Computed values

[SevenNet-0 (machine-learned potential)] W3Mo2C5 [P-6m2]: bulk modulus = 380 GPa
[PET-OMat-S (machine-learned potential)] hexagonal Ni3Si [P63/mmc]: atomic volume = 10.7 Å³/atom
[DFT-r2SCAN] trigonal CaCd2As2 [P-3m1]: mass density = 5.675 g/cm^3, average nearest-neighbor distance ⟨d_NN⟩ = 2.782 angstrom, a-axis length = 4.412 angstrom, c-axis lattice parameter = 7.199 angstrom, avg. NN distance at the Cd site (4 neighbors) = 2.747 angstrom; vs expt.: density 5.74 g/cm³ (CaAl2Si2 type, X-ray density, X-ray diffraction), a = 4.391, c = 7.184 Å (CaAl2Si2 type, X-ray diffraction)
[DFT-PBEsol] cubic ZrCu2Hg [Fm-3m]: atomic volume = 15.7 Å³/atom
[DFT-r2SCAN] monoclinic Ca4Cu3AuGa2 [Cm], +2% biaxial strain in (001), no Poisson relaxation: mean density of states in a window of roughly ±0.2 eV centred on E_F = 0.465 states/eV per atom, E(ε) − E(0) = 6.781 meV atom⁻¹, half-trace of the in-plane stress tensor (compression negative) = 2.453 GPa
[DFT-HSE06] CsBaCO3F [P-6m2] (remark: doubtful: two programs disagree under PBEsol): calculated smallest direct gap = 5.872 eV
[vdW-DF-cx] SrV2PdSe8 [P-3] (remark: without LO-TO splitting): top zone-centre optical mode = 379 cm^-1
[MACE-MPA-0 (machine-learned potential)] MnP-type NiGe, -3% (001) biaxial strain: lowest zone-centre optic mode frequency (negative when imaginary) = 92.01 cm^-1
[DFT (LDA)] rhombohedral RbMgN3O6 [R3]: atomic volume = 11.6 Å³/atom
[DFT-PBEsol] tetragonal Na2BaPtO4 [I-4m2]: C33 = 82.79 GPa, C44 = 21.72 GPa, VRH Poisson's ratio = 0.291, longitudinal sound speed in the polycrystalline material = 4.230 km s⁻¹, v_t (polycrystal) = 2.297 km s⁻¹, Debye temperature from elastic constants = 309.2 K
[DFT-HSE06] cubic ScSeCl [F-43m]: threshold energy for strong absorption (10 per micrometer) = 3.312 eV, reflectance R at λ = 589 nm = 21.37 %, refractive index at 589 nm = 2.719, extinction coefficient at 589 nm = 0.000, refractive index at 193 nm = 1.269, extinction coefficient at 193 nm = 1.073
[DFT-r2SCAN] rhombohedral Y2Al2Se [R-3m]: atomic volume = 23.3 Å³/atom